We ran ωB97M-V/SMD//B3LYP-D4 on hydrolysis of the Si–O bond in the SiO2 cluster model Si(OH)F2-OSi(OH)3 by H2O in aqueous solution (associative pathway in pure water, 3 extra explicit H2O) (remark: this method missed its lab check) and found that its gas-phase electronic energy component of the Gibbs free energy of activation at 25 °C is 61.2 kJ mol⁻¹, its continuum solvation contribution to ΔG‡ at 25 °C is -30.0 kJ mol⁻¹, its ΔZPVE term in ΔG‡ (25 °C) is -1.6 kJ mol⁻¹, its thermal enthalpy correction to ΔG‡ (excluding ZPE) at 25 °C is -5.7 kJ mol⁻¹ and its -TΔS term in the Gibbs free energy barrier at 25 °C is 13.5 kJ mol⁻¹. When Ge–H bond cleavage by F⁻ in the germanium cluster model GeH(GeH3)(OH)–H in aqueous solution (associative attack at 1 molar etchant, with 3 more water molecules included explicitly) is calculated with ωB97M-V/SMD//B3LYP-D4 (remark: this method missed its lab check; rough, as its top isn't a saddle; ωB97M-V's barriers for Ge and SiGe are far above those from measured etch rates), the gas-phase electronic energy component of the Gibbs free energy of activation at 25 °C is 38.3 kJ mol⁻¹, the continuum solvation contribution to ΔG‡ at 25 °C is 49.5 kJ mol⁻¹, the ΔZPVE term in ΔG‡ (25 °C) is -0.1 kJ mol⁻¹, the thermal enthalpy correction to ΔG‡ (excluding ZPE) at 25 °C is -3.8 kJ mol⁻¹ and the -TΔS term in the Gibbs free energy barrier at 25 °C is 61.9 kJ mol⁻¹. When the aqueous cleavage of the Si-O bond of Si(OH)3-OB(OH)2 (a cluster model of borosilicate glass) by water (helped by H3PO4) (3 further explicit waters, etchant at 1 mol/L, associative path) is calculated with ωB97M-V/SMD//B3LYP-D4 (remark: this method missed its lab check), the gas-phase electronic energy component of the Gibbs free energy of activation at 25 °C is -40.4 kJ mol⁻¹, the continuum solvation contribution to ΔG‡ at 25 °C is 41.4 kJ mol⁻¹, the ΔZPVE term in ΔG‡ (25 °C) is 6.0 kJ mol⁻¹, the thermal enthalpy correction to ΔG‡ (excluding ZPE) at 25 °C is -8.0 kJ mol⁻¹ and the -TΔS term in the Gibbs free energy barrier at 25 °C is 72.7 kJ mol⁻¹. We ran ωB97M-V/SMD//B3LYP-D4 on the aqueous oxidation of the Si-Si bond of Si(SiH3)(OH)2-SiH3 (a cluster model of silicon) by H2SO5 (3 further explicit waters, etchant at 1 mol/L, its parts already together, one-step oxidation) (remark: this method missed its lab check; B3LYP-D4 and ωB97M-V disagree, so the saddle may be misplaced) and found that its gas-phase electronic energy component of the Gibbs free energy of activation at 25 °C is 13.1 kJ mol⁻¹, its continuum solvation contribution to ΔG‡ at 25 °C is 54.8 kJ mol⁻¹, its ΔZPVE term in ΔG‡ (25 °C) is 3.2 kJ mol⁻¹, its thermal enthalpy correction to ΔG‡ (excluding ZPE) at 25 °C is -0.6 kJ mol⁻¹ and its -TΔS term in the Gibbs free energy barrier at 25 °C is 55.3 kJ mol⁻¹. When Si–Si bond rupture in aqueous medium with HF as the etching species (silicon represented by the cluster Si(OH)3–SiH3) (associative attack at 1 molar etchant, with 6 more water molecules included explicitly) is calculated with ωB97M-V/SMD//B3LYP-D4 (remark: this method missed its lab check), the gas-phase electronic energy component of the Gibbs free energy of activation at 25 °C is 23.8 kJ mol⁻¹, the continuum solvation contribution to ΔG‡ at 25 °C is -20.0 kJ mol⁻¹, the ΔZPVE term in ΔG‡ (25 °C) is 12.1 kJ mol⁻¹, the thermal enthalpy correction to ΔG‡ (excluding ZPE) at 25 °C is -2.0 kJ mol⁻¹ and the -TΔS term in the Gibbs free energy barrier at 25 °C is 57.2 kJ mol⁻¹. We ran ωB97M-V/SMD//B3LYP-D4 on the aqueous cleavage of the Al-O bond of AlF2(H2O)-OAl(OH)2(H2O) (a cluster model of Al2O3) by OH⁻ (3 further explicit waters, etchant at 1 mol/L, hydrolysis) (remark: this method missed its lab check; the metal has fewer neighbors than in many solids, so may react far more easily than its film; the metal may hold too few waters; ωB97M-V's barriers on metals are below measured ones; forms with a further bridge, which can be much lower, were left out) and found that its gas-phase electronic energy component of the Gibbs free energy of activation at 25 °C is 29.6 kJ mol⁻¹, its continuum solvation contribution to ΔG‡ at 25 °C is -1.2 kJ mol⁻¹, its ΔZPVE term in ΔG‡ (25 °C) is -8.9 kJ mol⁻¹, its thermal enthalpy correction to ΔG‡ (excluding ZPE) at 25 °C is 0.0 kJ mol⁻¹ and its -TΔS term in the Gibbs free energy barrier at 25 °C is -0.9 kJ mol⁻¹. When Si–O bond cleavage in SiH3-OH by HF with H3O⁺ in aqueous solution (associative reaction path, 1 M etchant as a preformed complex, 3 added explicit waters) is calculated with ωB97M-V/SMD//B3LYP-D4 (remark: this method missed its lab check), the gas-phase electronic energy component of the Gibbs free energy of activation at 25 °C is -5.4 kJ mol⁻¹, the continuum solvation contribution to ΔG‡ at 25 °C is 0.1 kJ mol⁻¹, the ΔZPVE term in ΔG‡ (25 °C) is 6.0 kJ mol⁻¹, the thermal enthalpy correction to ΔG‡ (excluding ZPE) at 25 °C is 0.1 kJ mol⁻¹ and the -TΔS term in the Gibbs free energy barrier at 25 °C is 44.7 kJ mol⁻¹. We ran ωB97M-V/SMD//B3LYP-D4 on the aqueous cleavage of the Zr-O bond of Zr(OH)3-OZr(OH)3 (a cluster model of ZrO2) by acid hydrolysis with H3O⁺ (3 further explicit waters, etchant at 1 mol/L, hydrolysis) (remark: this method missed its lab check; the metal has fewer neighbors than in many solids, so may react far more easily than its film; the metal may hold too few waters; ωB97M-V's barriers on metals are below measured ones; forms with a further bridge, which can be much lower, were left out) and found that its gas-phase electronic energy component of the Gibbs free energy of activation at 25 °C is 91.2 kJ mol⁻¹, its continuum solvation contribution to ΔG‡ at 25 °C is -39.8 kJ mol⁻¹, its ΔZPVE term in ΔG‡ (25 °C) is 2.7 kJ mol⁻¹, its thermal enthalpy correction to ΔG‡ (excluding ZPE) at 25 °C is -4.4 kJ mol⁻¹ and its -TΔS term in the Gibbs free energy barrier at 25 °C is 8.4 kJ mol⁻¹. When the aqueous cleavage of the Zr-O bond of Zr(OH)3-OSi(OH)3 (a cluster model of a silicate of Zr) by water (hydrolyzed in pure water, 3 more waters included explicitly) is calculated with ωB97M-V/SMD//B3LYP-D4 (remark: this method missed its lab check; the metal has fewer neighbors than in many solids, so may react far more easily than its film; the metal may hold too few waters; ωB97M-V's barriers on metals are below measured ones; forms with a further bridge, which can be much lower, were left out), the gas-phase electronic energy component of the Gibbs free energy of activation at 25 °C is 49.8 kJ mol⁻¹, the continuum solvation contribution to ΔG‡ at 25 °C is 2.9 kJ mol⁻¹, the ΔZPVE term in ΔG‡ (25 °C) is -1.8 kJ mol⁻¹, the thermal enthalpy correction to ΔG‡ (excluding ZPE) at 25 °C is -4.0 kJ mol⁻¹ and the -TΔS term in the Gibbs free energy barrier at 25 °C is 7.8 kJ mol⁻¹. We ran ωB97M-V/SMD//B3LYP-D4 on the aqueous cleavage of the Si-N bond of Si(NH2)2F-NH2 (a cluster model of silicon nitride) by HF with H3O⁺ (3 further explicit waters, etchant at 1 mol/L, its parts already together, associative path) (remark: this method missed its lab check; a lower path may exist; ωB97M-V's Si-N barriers are far below those from measured etch rates) and found that its gas-phase electronic energy component of the Gibbs free energy of activation at 25 °C is 42.5 kJ mol⁻¹, its continuum solvation contribution to ΔG‡ at 25 °C is 21.8 kJ mol⁻¹, its ΔZPVE term in ΔG‡ (25 °C) is -9.3 kJ mol⁻¹, its thermal enthalpy correction to ΔG‡ (excluding ZPE) at 25 °C is 3.0 kJ mol⁻¹ and its -TΔS term in the Gibbs free energy barrier at 25 °C is -6.2 kJ mol⁻¹. We ran ωB97M-V/SMD//B3LYP-D4 on the aqueous cleavage of the Ga-O bond of Ga(OH)2(H2O)-OSn(OH)3 (a cluster model of an oxide of In, Ga, Zn or Sn, such as IGZO or ITO) by OH⁻ (3 further explicit waters, etchant at 1 mol/L, hydrolysis) (remark: this method missed its lab check; the metal has fewer neighbors than in many solids, so may react far more easily than its film; the metal may hold too few waters; ωB97M-V's barriers on metals are below measured ones; forms with a further bridge, which can be much lower, were left out) and found that its gas-phase electronic energy component of the Gibbs free energy of activation at 25 °C is 33.2 kJ mol⁻¹, its continuum solvation contribution to ΔG‡ at 25 °C is -9.4 kJ mol⁻¹, its ΔZPVE term in ΔG‡ (25 °C) is -4.0 kJ mol⁻¹, its thermal enthalpy correction to ΔG‡ (excluding ZPE) at 25 °C is -2.1 kJ mol⁻¹ and its -TΔS term in the Gibbs free energy barrier at 25 °C is 4.5 kJ mol⁻¹. When the aqueous cleavage of the Si-N bond of Si(OH)3-NHSi(OH)3 (a cluster model of silicon nitride) by water (3 further explicit waters, in pure water, associative path) is calculated with ωB97M-V/SMD//B3LYP-D4 (remark: this method missed its lab check; ωB97M-V's Si-N barriers are far below those from measured etch rates), the gas-phase electronic energy component of the Gibbs free energy of activation at 25 °C is -4.8 kJ mol⁻¹, the continuum solvation contribution to ΔG‡ at 25 °C is 11.6 kJ mol⁻¹, the ΔZPVE term in ΔG‡ (25 °C) is 12.5 kJ mol⁻¹, the thermal enthalpy correction to ΔG‡ (excluding ZPE) at 25 °C is -8.9 kJ mol⁻¹ and the -TΔS term in the Gibbs free energy barrier at 25 °C is 63.8 kJ mol⁻¹. We ran ωB97M-V/SMD//B3LYP-D4 on the Si–C bond-breaking reaction of Si(OH)3-CH2SiH3 (a cluster modeling SiC or SiCO) with F⁻ in water (associative attack at 1 molar etchant, with 3 more water molecules included explicitly) (remark: this method missed its lab check) and found that its gas-phase electronic energy component of the Gibbs free energy of activation at 25 °C is -34.6 kJ mol⁻¹, its continuum solvation contribution to ΔG‡ at 25 °C is 103.6 kJ mol⁻¹, its ΔZPVE term in ΔG‡ (25 °C) is 7.8 kJ mol⁻¹, its thermal enthalpy correction to ΔG‡ (excluding ZPE) at 25 °C is -4.2 kJ mol⁻¹ and its -TΔS term in the Gibbs free energy barrier at 25 °C is 63.8 kJ mol⁻¹. We ran ωB97M-V/SMD//B3LYP-D4 on the wet-etch step in which aqueous OH⁻ breaks the Ge-O bond of the GeO2 cluster model GeCl2(OH)-OGeH3 (associative attack at 1 molar etchant, with 3 more water molecules included explicitly) (remark: this method missed its lab check) and found that its gas-phase electronic energy component of the Gibbs free energy of activation at 25 °C is 133.6 kJ mol⁻¹, its continuum solvation contribution to ΔG‡ at 25 °C is -72.7 kJ mol⁻¹, its ΔZPVE term in ΔG‡ (25 °C) is -10.5 kJ mol⁻¹, its thermal enthalpy correction to ΔG‡ (excluding ZPE) at 25 °C is -5.9 kJ mol⁻¹ and its -TΔS term in the Gibbs free energy barrier at 25 °C is 13.0 kJ mol⁻¹. When the Si-N bond-breaking reaction in wet etching of silicon nitride (modeled as a Si(OH)3-NH2 cluster) by aqueous OH⁻ with N(CH3)4⁺ (associative reaction path, 1 M etchant as a preformed complex, 3 added explicit waters) is calculated with ωB97M-V/SMD//B3LYP-D4 (remark: this method missed its lab check; ωB97M-V's Si-N barriers are far below those from measured etch rates), the gas-phase electronic energy component of the Gibbs free energy of activation at 25 °C is 146.5 kJ mol⁻¹, the continuum solvation contribution to ΔG‡ at 25 °C is -100.9 kJ mol⁻¹, the ΔZPVE term in ΔG‡ (25 °C) is -0.2 kJ mol⁻¹, the thermal enthalpy correction to ΔG‡ (excluding ZPE) at 25 °C is -3.2 kJ mol⁻¹ and the -TΔS term in the Gibbs free energy barrier at 25 °C is 7.0 kJ mol⁻¹. When Ta–N bond breaking by OH⁻(aq) in the TaO(OH)2-NHTaO(OH)2 cluster model of an oxidized Ta nitride surface (microsolvated by 3 additional H2O, c(etchant) = 1 mol/L, bond hydrolysis) is calculated with ωB97M-V/SMD//B3LYP-D4 (remark: this method missed its lab check; the metal has fewer neighbors than in many solids, so may react far more easily than its film; the metal may hold too few waters; ωB97M-V's barriers on metals are below measured ones; forms with a further bridge, which can be much lower, were left out), the gas-phase electronic energy component of the Gibbs free energy of activation at 25 °C is 35.0 kJ mol⁻¹, the continuum solvation contribution to ΔG‡ at 25 °C is 12.3 kJ mol⁻¹, the ΔZPVE term in ΔG‡ (25 °C) is -11.2 kJ mol⁻¹, the thermal enthalpy correction to ΔG‡ (excluding ZPE) at 25 °C is 0.3 kJ mol⁻¹ and the -TΔS term in the Gibbs free energy barrier at 25 °C is -1.5 kJ mol⁻¹. We ran ωB97M-V/SMD//B3LYP-D4 on the reaction of the F⁻ anion with Sn(OH)3–OSn(OH)3 (model compound for SnO2) that cleaves the Sn–O linkage in water (extra explicit waters: 2, etchant: 1 M, path: new group binds to the metal first) (remark: this method missed its lab check; the metal has fewer neighbors than in many solids, so may react far more easily than its film; the metal may hold too few waters; ωB97M-V's barriers on metals are below measured ones; forms with a further bridge, which can be much lower, were left out) and found that its gas-phase electronic energy component of the Gibbs free energy of activation at 25 °C is 40.8 kJ mol⁻¹, its continuum solvation contribution to ΔG‡ at 25 °C is 4.7 kJ mol⁻¹, its ΔZPVE term in ΔG‡ (25 °C) is -2.1 kJ mol⁻¹, its thermal enthalpy correction to ΔG‡ (excluding ZPE) at 25 °C is -1.3 kJ mol⁻¹ and its -TΔS term in the Gibbs free energy barrier at 25 °C is 2.8 kJ mol⁻¹. When the aqueous cleavage of the Si-N bond of Si(NH2)2F-NHSiH3 (a cluster model of silicon nitride) by water (helped by HF) (3 further explicit waters, etchant at 1 mol/L, associative path) is calculated with ωB97M-V/SMD//B3LYP-D4 (remark: this method missed its lab check; ωB97M-V's Si-N barriers are far below those from measured etch rates), the gas-phase electronic energy component of the Gibbs free energy of activation at 25 °C is -16.7 kJ mol⁻¹, the continuum solvation contribution to ΔG‡ at 25 °C is -27.9 kJ mol⁻¹, the ΔZPVE term in ΔG‡ (25 °C) is 17.5 kJ mol⁻¹, the thermal enthalpy correction to ΔG‡ (excluding ZPE) at 25 °C is -1.3 kJ mol⁻¹ and the -TΔS term in the Gibbs free energy barrier at 25 °C is 57.3 kJ mol⁻¹. When H3PO4-induced splitting of GaCl2(H2O)-SbH2 (GaSb model cluster) at its Ga–Sb bond under aqueous conditions (adduct-free direct pathway, 1 M etchant, 3 added explicit waters) is calculated with ωB97M-V/SMD//B3LYP-D4 (remark: this method missed its lab check; a lower path may exist; the metal has fewer neighbors than in many solids, so may react far more easily than its film; the metal may hold too few waters; ωB97M-V's barriers on metals are below measured ones), the gas-phase electronic energy component of the Gibbs free energy of activation at 25 °C is 173.5 kJ mol⁻¹, the continuum solvation contribution to ΔG‡ at 25 °C is -45.4 kJ mol⁻¹, the ΔZPVE term in ΔG‡ (25 °C) is -9.5 kJ mol⁻¹, the thermal enthalpy correction to ΔG‡ (excluding ZPE) at 25 °C is -1.3 kJ mol⁻¹ and the -TΔS term in the Gibbs free energy barrier at 25 °C is 3.4 kJ mol⁻¹. When the aqueous cleavage of the Si-N bond of SiF-NH at a corner of the cage Si4(NH)6, whose other corners bear H (a cluster model of silicon nitride) by acid hydrolysis with H3O⁺ (associative attack at 1 molar etchant, with 3 more water molecules included explicitly) is calculated with ωB97M-V/SMD//B3LYP-D4 (remark: this method missed its lab check; ωB97M-V's Si-N barriers are far below those from measured etch rates), the gas-phase electronic energy component of the Gibbs free energy of activation at 25 °C is -113.7 kJ mol⁻¹, the continuum solvation contribution to ΔG‡ at 25 °C is 51.7 kJ mol⁻¹, the ΔZPVE term in ΔG‡ (25 °C) is 17.0 kJ mol⁻¹, the thermal enthalpy correction to ΔG‡ (excluding ZPE) at 25 °C is -2.9 kJ mol⁻¹ and the -TΔS term in the Gibbs free energy barrier at 25 °C is 60.9 kJ mol⁻¹. When the combined attack of H3PO4 and H3O⁺ on a Si(OH)2F-OSi(OH)3 cluster representing SiO2 with Si–O bond rupture in aqueous medium (associative reaction path, 1 M etchant as a preformed complex, 3 added explicit waters) is calculated with ωB97M-V/SMD//B3LYP-D4 (remark: this method missed its lab check), the gas-phase electronic energy component of the Gibbs free energy of activation at 25 °C is -38.0 kJ mol⁻¹, the continuum solvation contribution to ΔG‡ at 25 °C is 20.1 kJ mol⁻¹, the ΔZPVE term in ΔG‡ (25 °C) is 7.8 kJ mol⁻¹, the thermal enthalpy correction to ΔG‡ (excluding ZPE) at 25 °C is -6.4 kJ mol⁻¹ and the -TΔS term in the Gibbs free energy barrier at 25 °C is 71.8 kJ mol⁻¹. When Si–Si bond cleavage by aqueous OH⁻ at the (111)-like SiF-Si corner site of the H-terminated Si10 cage cluster (associative attack at 1 molar etchant, with 3 more water molecules included explicitly) is calculated with ωB97M-V/SMD//B3LYP-D4 (remark: this method missed its lab check), the gas-phase electronic energy component of the Gibbs free energy of activation at 25 °C is -64.8 kJ mol⁻¹, the continuum solvation contribution to ΔG‡ at 25 °C is 50.2 kJ mol⁻¹, the ΔZPVE term in ΔG‡ (25 °C) is 6.7 kJ mol⁻¹, the thermal enthalpy correction to ΔG‡ (excluding ZPE) at 25 °C is -1.2 kJ mol⁻¹ and the -TΔS term in the Gibbs free energy barrier at 25 °C is 58.2 kJ mol⁻¹. We ran ωB97M-V/SMD//B3LYP-D4 on the wet-etch step in which aqueous OH⁻ cleaves the Ge-H bond of the Ge cluster model GeH(GeH3)2-H (associative attack at 1 molar etchant, with 2 more water molecules included explicitly) (remark: this method missed its lab check; rough, as its top isn't a saddle; ωB97M-V's barriers for Ge and SiGe are far above those from measured etch rates) and found that its gas-phase electronic energy component of the Gibbs free energy of activation at 25 °C is 53.4 kJ mol⁻¹, its continuum solvation contribution to ΔG‡ at 25 °C is 16.5 kJ mol⁻¹, its ΔZPVE term in ΔG‡ (25 °C) is -3.6 kJ mol⁻¹, its thermal enthalpy correction to ΔG‡ (excluding ZPE) at 25 °C is 3.2 kJ mol⁻¹ and its -TΔS term in the Gibbs free energy barrier at 25 °C is 41.8 kJ mol⁻¹. When rupture of the silicon–oxygen bond of the low-k organosilicate model compound Si(CH3)3-OSiH3 by H3PO4 in an aqueous medium (adduct-free direct pathway, 1 M etchant, 3 added explicit waters) is calculated with ωB97M-V/SMD//B3LYP-D4 (remark: this method missed its lab check), the gas-phase electronic energy component of the Gibbs free energy of activation at 25 °C is -0.1 kJ mol⁻¹, the continuum solvation contribution to ΔG‡ at 25 °C is 49.2 kJ mol⁻¹, the ΔZPVE term in ΔG‡ (25 °C) is 0.5 kJ mol⁻¹, the thermal enthalpy correction to ΔG‡ (excluding ZPE) at 25 °C is -0.7 kJ mol⁻¹ and the -TΔS term in the Gibbs free energy barrier at 25 °C is 55.8 kJ mol⁻¹. When hydrolysis of the V–O bond in the V2O5 cluster model VO(OH)2-OVO(OH)2 by H2O in aqueous solution (hydrolyzed in pure water, 3 more waters included explicitly) is calculated with ωB97M-V/SMD//B3LYP-D4 (remark: this method missed its lab check; the metal has fewer neighbors than in many solids, so may react far more easily than its film; the metal may hold too few waters; ωB97M-V's barriers on metals are below measured ones; forms with a further bridge, which can be much lower, were left out), the gas-phase electronic energy component of the Gibbs free energy of activation at 25 °C is 68.3 kJ mol⁻¹, the continuum solvation contribution to ΔG‡ at 25 °C is -74.0 kJ mol⁻¹, the ΔZPVE term in ΔG‡ (25 °C) is 17.5 kJ mol⁻¹, the thermal enthalpy correction to ΔG‡ (excluding ZPE) at 25 °C is -7.0 kJ mol⁻¹ and the -TΔS term in the Gibbs free energy barrier at 25 °C is 62.6 kJ mol⁻¹. When the aqueous cleavage of the Si-N bond of Si(OH)3-NH2 (a cluster model of silicon nitride) by HF with acetic acid (3 further explicit waters, etchant at 1 mol/L, its parts already together, associative path) is calculated with ωB97M-V/SMD//B3LYP-D4 (remark: this method missed its lab check; ωB97M-V's Si-N barriers are far below those from measured etch rates), the gas-phase electronic energy component of the Gibbs free energy of activation at 25 °C is 61.1 kJ mol⁻¹, the continuum solvation contribution to ΔG‡ at 25 °C is -33.2 kJ mol⁻¹, the ΔZPVE term in ΔG‡ (25 °C) is -12.0 kJ mol⁻¹, the thermal enthalpy correction to ΔG‡ (excluding ZPE) at 25 °C is 2.1 kJ mol⁻¹ and the -TΔS term in the Gibbs free energy barrier at 25 °C is -4.4 kJ mol⁻¹. When the aqueous cleavage of the Si-N bond of SiCl(OH)2-NHSiH3 (a cluster model of nitride with leftover Cl) by acid hydrolysis with H3O⁺ (associative attack at 1 molar etchant, with 3 more water molecules included explicitly) is calculated with ωB97M-V/SMD//B3LYP-D4 (remark: this method missed its lab check; ωB97M-V's Si-N barriers are far below those from measured etch rates), the gas-phase electronic energy component of the Gibbs free energy of activation at 25 °C is -73.3 kJ mol⁻¹, the continuum solvation contribution to ΔG‡ at 25 °C is 52.0 kJ mol⁻¹, the ΔZPVE term in ΔG‡ (25 °C) is 17.5 kJ mol⁻¹, the thermal enthalpy correction to ΔG‡ (excluding ZPE) at 25 °C is -3.6 kJ mol⁻¹ and the -TΔS term in the Gibbs free energy barrier at 25 °C is 61.5 kJ mol⁻¹. When the aqueous cleavage of the Al-O bond of [Al(OH)3-OSi(OH)3]⁻ (a cluster model of a silicate of Al) by water (hydrolyzed in pure water, 3 more waters included explicitly) is calculated with ωB97M-V/SMD//B3LYP-D4 (remark: this method missed its lab check; the metal has fewer neighbors than in many solids, so may react far more easily than its film; the metal may hold too few waters; ωB97M-V's barriers on metals are below measured ones; forms with a further bridge, which can be much lower, were left out), the gas-phase electronic energy component of the Gibbs free energy of activation at 25 °C is 71.3 kJ mol⁻¹, the continuum solvation contribution to ΔG‡ at 25 °C is 16.8 kJ mol⁻¹, the ΔZPVE term in ΔG‡ (25 °C) is -19.1 kJ mol⁻¹, the thermal enthalpy correction to ΔG‡ (excluding ZPE) at 25 °C is -4.5 kJ mol⁻¹ and the -TΔS term in the Gibbs free energy barrier at 25 °C is 8.6 kJ mol⁻¹. We ran ωB97M-V/SMD//B3LYP-D4 on HF-induced splitting of Sc(OH)2(H2O)-OSc(OH)2(H2O) (Sc2O3 model cluster) at its Sc–O bond under aqueous conditions (extra explicit waters: 3, etchant: 1 M, path: new group binds to the metal first) (remark: this method missed its lab check; the metal has fewer neighbors than in many solids, so may react far more easily than its film; the metal may hold too few waters; ωB97M-V's barriers on metals are below measured ones; forms with a further bridge, which can be much lower, were left out) and found that its gas-phase electronic energy component of the Gibbs free energy of activation at 25 °C is 63.9 kJ mol⁻¹, its continuum solvation contribution to ΔG‡ at 25 °C is -9.4 kJ mol⁻¹, its ΔZPVE term in ΔG‡ (25 °C) is -1.6 kJ mol⁻¹, its thermal enthalpy correction to ΔG‡ (excluding ZPE) at 25 °C is -2.2 kJ mol⁻¹ and its -TΔS term in the Gibbs free energy barrier at 25 °C is 4.0 kJ mol⁻¹. When the aqueous cleavage of the Si-Ge bond of SiH-Ge at a corner of a ten-atom cage cut from silicon and capped with H, as on a (111) face, with Si elsewhere (a cluster model of SiGe) by OH⁻ (3 further explicit waters, etchant at 1 mol/L, direct path with no adduct) is calculated with ωB97M-V/SMD//B3LYP-D4 (remark: this method missed its lab check; ωB97M-V's barriers for Ge and SiGe are far above those from measured etch rates), the gas-phase electronic energy component of the Gibbs free energy of activation at 25 °C is -87.9 kJ mol⁻¹, the continuum solvation contribution to ΔG‡ at 25 °C is 87.0 kJ mol⁻¹, the ΔZPVE term in ΔG‡ (25 °C) is -0.5 kJ mol⁻¹, the thermal enthalpy correction to ΔG‡ (excluding ZPE) at 25 °C is 0.4 kJ mol⁻¹ and the -TΔS term in the Gibbs free energy barrier at 25 °C is 53.6 kJ mol⁻¹. When H3PO4-induced splitting of B(OH)2-NHSiH3 (SiBN model cluster) at its B–N bond under aqueous conditions (associative attack at 1 molar etchant, with 3 more water molecules included explicitly) is calculated with ωB97M-V/SMD//B3LYP-D4 (remark: this method missed its lab check), the gas-phase electronic energy component of the Gibbs free energy of activation at 25 °C is -89.2 kJ mol⁻¹, the continuum solvation contribution to ΔG‡ at 25 °C is 75.8 kJ mol⁻¹, the ΔZPVE term in ΔG‡ (25 °C) is 10.8 kJ mol⁻¹, the thermal enthalpy correction to ΔG‡ (excluding ZPE) at 25 °C is -2.0 kJ mol⁻¹ and the -TΔS term in the Gibbs free energy barrier at 25 °C is 56.4 kJ mol⁻¹. We ran ωB97M-V/SMD//B3LYP-D4 on acidic Ge–Te hydrolysis (cluster: GeH2(OH)-TeGeH3, model for: GeTe, etchant: aq. H3O⁺) (adduct-free direct pathway, 1 M etchant, 3 added explicit waters) (remark: this method missed its lab check; probably too high, as the hydronium must stay beside the bond) and found that its gas-phase electronic energy component of the Gibbs free energy of activation at 25 °C is 12.5 kJ mol⁻¹, its continuum solvation contribution to ΔG‡ at 25 °C is 36.4 kJ mol⁻¹, its ΔZPVE term in ΔG‡ (25 °C) is -2.4 kJ mol⁻¹, its thermal enthalpy correction to ΔG‡ (excluding ZPE) at 25 °C is -4.0 kJ mol⁻¹ and its -TΔS term in the Gibbs free energy barrier at 25 °C is 63.9 kJ mol⁻¹.